Simulation summary

LaF3 surface with (0001) orientation, ligand transfer F* + Si(CH3)4 → CH3* + SiF(CH3)3, which hands CH3 to a top La atom (originally bonded to 9 F), simulation cell with a 1.33 nm² cross-section parallel to the surface | RPBE//r2SCAN+rVV10 (remark: r2SCAN+rVV10 missed its lab check on barriers; other bonds change too) | reverse reaction barrier with the products still adsorbed: 0.64 eV
low-density amorphous structure of InGaZnO4 at 4.75 grams per cubic centimetre, O atom (bonded to 2 In and 2 Zn; 3.55 Å from the defect) at an O vacancy (charge +2; the missing O was bonded to 1 In, 1 Ga and 1 Zn; nearest metals Zn at 2.3 Å, In at 3.3 Å, Ga at 3.3 Å and In at 3.6 Å) | LAK on r2SCAN geometries (remark: such values missed their lab check; a learned potential made the glass) | ¹⁷O C_Q: -1.18 MHz
bare CoSi2(111), ending in a Si-Co-Si trilayer, reaction Hf(NMe2)4 → C8H23HfN4* + H* (by C-H scission; Hf(NMe2)4 = tetrakis(dimethylamido)hafnium), 1.10 nm² cell | RPBE//r2SCAN+rVV10 (remark: not checked against measurements) | reaction energy to the adsorbed products, relative to the separated reactants: 0.89 eV
diamond (carbon), W_C, charge state +1, 1 unpaired electron, free-carrier scattering neglected, defect concentration 1 × 10²⁰ cm⁻³ | r2SCAN + T-matrix and Boltzmann transport (remark: this method missed its lab check on dopants that give free carriers; leaves out scattering by the defect's spin or reorientation; rough, as its electronic state depends on the k-points; the force constants are rough) | average rate of phonon scattering by defects at 4 THz: 1600 ns⁻¹ | average rate of phonon scattering by defects at 6 THz: 52 ns⁻¹ | average rate of phonon scattering by defects at 8 THz: 66 ns⁻¹ | average rate of phonon scattering by defects at 12 THz: 190 ns⁻¹ | average rate of phonon scattering by defects at 16 THz: 250 ns⁻¹ | average rate of phonon scattering by defects at 24 THz: 140 ns⁻¹